Compound; System; Method; Remark; Result
interstitial H near the interface of SiO2 on relaxed Si0.5Ge0.5(001); 1.0 Å into the amorphous SiO2 from interface 2, bonded to 1 Ge + 1 Si at charge +1, bonded to 1 Si at charge -1, Fermi level at the VBM of Si0.5Ge0.5, against H2 molecules; r2SCAN; "one site in one model; not checked against measurements"; "formation energy (q = +1) 1.04 eV; formation energy (q = 0) 1.38 eV; formation energy (q = -1) 1.70 eV"
oxygen vacancy (V_O) in the vicinity of the HfSiO₄/Si(001) interface; 0.7 Å into the amorphous HfSiO4 from interface 2, the lower (001) face of Si against HfSiO4, at a site bonded to 2 Hf + 1 Si, Fermi level at the VBM of Si, against O2 molecules; r2SCAN; "one site in one model; not converged with the cell's size; a lower structure may be missing; not checked against measurements"; formation energy (q = +2) 5.88 eV
COOH adsorbed on Rh(211) with an Cl precoverage of 5.6 nm⁻²; A = 1.07 nm²; optB88-vdW//rev-vdW-DF2; "the same calculation in rev-vdW-DF2 missed its lab check on clean surfaces; the layer rearranges into a higher form than its reference, and a lower one may exist"; "formation energy w.r.t. H₂O(g) + CH₄(g) + H₂(g) 1.59 eV; change in E_ads with respect to the pristine surface (positive = less strongly bound) 0.70 eV"
additional B adatom on Ir(211) already carrying 3.7 B atoms/nm²; A = 1.09 nm²; optB88-vdW//rev-vdW-DF2; the same calculation in rev-vdW-DF2 missed its lab check on clean surfaces; "formation energy w.r.t. BH₃(g) + H₂(g) -0.94 eV; change in E_ads with respect to the pristine surface (positive = less strongly bound) 1.04 eV"
SiH adsorbate on the Si/Ti-terminated Ti₅Si₃(0001) facet; -; RPBE//rev-vdW-DF2; "the same calculation in rev-vdW-DF2 missed its lab check; the program warned about an electronic state"; formation energy w.r.t. SiH₄(g) + H₂(g) -0.44 eV
SiCl₂SiCl₃ adsorbate on Mo₅Si₃(110), Si-terminated; -; rev-vdW-DF2; this method missed its lab check; formation energy w.r.t. HCl(g) + SiH₄(g) + H₂(g) -5.77 eV
nitrogen incorporated in place of oxygen in an amorphous Ga-Zn-O network (Ga-to-Zn ratio of 1 to 1); mean over sites, Fermi level at the conduction band minimum, against ½N₂ and ½O₂; HISS; "a learned potential made the glass; not checked against measurements, and a related check on crystals missed"; "defect formation energy, q = +1 6.88 eV; defect formation energy, q = -1 3.19 eV"
O_i point defect near the SiO₂-on-Si₃N₄ interface; 3.0 Å into the amorphous SiO2 from interface 1, bonded to 2 Si at charge 0, bonded to 2 Si at charge -2, Fermi level at the VBM of amorphous Si3N4, against O2 molecules; HSE06; "one site in one model; not converged with the cell's size; not checked against measurements"; formation energy (q = -2) 4.40 eV
interstitial O close to the a-Al₂O₃/(-201)-oriented β-Ga₂O₃ interface; 4.2 Å into the β-Ga2O3 from interface 1, bonded to 2 O at charge +2, bonded to 3 Ga at charge -2, Fermi level at the VBM of β-Ga2O3, against O2 molecules; HSE06; "one site in one model; not checked against measurements"; "formation energy (q = +2) 0.16 eV; formation energy (q = 0) 2.30 eV; formation energy (q = -1) 5.79 eV"
CH3NH adsorbed on Al/Ru-terminated RuAl(110); -; r2SCAN+rVV10//rev-vdW-DF2; "the same calculation in rev-vdW-DF2 missed its lab check; the slab's lower magnetic state isn't used"; formation energy w.r.t. CH₄(g) + NH₃(g) + H₂(g) 0.28 eV
interstitial H near the interface of amorphous Y2O3 on amorphous SiO2; 3.9 Å into the amorphous SiO2 from interface 1, bonded to 1 O at charge +1, bonded to 1 Si at charge -1, Fermi level at the VBM of amorphous Y2O3, against H2 molecules; HSE06; "one site in one model; not checked against measurements"; "formation energy (q = +1) -1.55 eV; formation energy (q = 0) 2.28 eV"
oxygen vacancy (V_O) in the vicinity of the β-Ga₂O₃(-201)/amorphous SiO₂ interface; 3.1 Å into the amorphous SiO2 from interface 2, at a site bonded to 2 Si, Fermi level at the VBM of β-Ga2O3, against O2 molecules; r2SCAN; "one site in one model; not converged with the cell's size; not checked against measurements"; formation energy (q = +1) 4.40 eV